Tl2O2ClBr [Pmm2]; LAK; effective mass of electrons 0.25 m_e
BeCd3S4(100) surface [I-42m], 8.4 Å thick film; r²SCAN; IP 6.30 eV
ZrNbSn2S8 [Pm], In-on-Sn substitution (In_Sn) (site 2 of 2), 1 in every 8 substituted; r²SCAN+D3(BJ); average DOS within approximately ±0.4 eV of the Fermi level 0.194 states/eV per atom
TlCr5S8 [C2/m], neutral S vacancy defect (Vac_S) (site 1 of 4), relative to the pure elements, supercell of 28 atoms; r²SCAN (remark: not the ground state); defect formation energy 3.21 eV
Hf3Zr2C5(110) surface [I4/mmm], 6.9 Å thick film; r²SCAN; average nearest-neighbor distance ⟨d_NN⟩ 2.273 Å; vertical distance between the film's topmost and bottommost nuclei 4.628 Å; shortest interatomic distance 2.228 Å
ScZr4N5(110) surface [I4/m], 10.1 Å thick film; LDA; average DOS within approximately ±0.2 eV of the Fermi level 0.362 states/eV per atom
1T-VS2 [P-3m1]; r²SCAN+rVV10; average DOS within approximately ±0.4 eV of the Fermi level 0.531 states/eV per atom; spin polarisation of the electronic states near the Fermi level 71.02 %; largest atomic spin magnetic moment 1.102 Bohr magnetons
MgCu2SiS2Se2 [C2], neutral Si-on-Mg antisite (Si_Mg), relative to the pure elements, supercell of 32 atoms; WC (remark: doubtful: it includes the strain energy of another functional's geometry); defect formation energy 3.56 eV
Ta2NbN3 [Amm2], neutral Ta-on-Nb antisite (Ta_Nb), supercell of 30 atoms; r²SCAN; mean outward displacement of first-shell atoms from the defect site -0.013 Å; max. displacement of host atoms 0.013 Å
Ta2NbWS8 [P3m1], neutral Nb vacancy defect (Vac_Nb), relative to the pure elements, supercell of 48 atoms; BEEF-vdW (remark: doubtful: it includes the strain energy of another functional's geometry); defect formation energy 5.40 eV
RuCoAl [Cmcm], (001) surface, 4.2 Å film; PET-OMat-S (machine-learned potential); E_surf 1.73 J/m2
ZnGeO3 [Pnma], Pd substituting for Zn, 1 in 8; PBEsol (remark: doubtful); calculated maximum bandgap in the neighbourhood of the Fermi energy 0.590 eV
Zr2ZnC, (001)-cut slab, around 9 Å in thickness, indices relative to the ordered structure's axes, outermost Zn exchanged for Li; PBEsol; average DOS within approximately ±0.2 eV of the Fermi level 0.836 states/eV per atom
WSnS4 [Cm], free-standing 2D crystal, 1 layer thick; HSE06 (remark: doubtful: it includes the strain energy of another functional's geometry); enthalpy of formation -0.28 eV atom⁻¹
Rb2LiMnH6 [P-3m1]; PBEsol; K_0 17 GPa
Ru3Pt2Ag(010) surface [Cm], 8.1 Å thick film; r²SCAN+SOC; average DOS within approximately ±0.2 eV of the Fermi level 1.260 states/eV per atom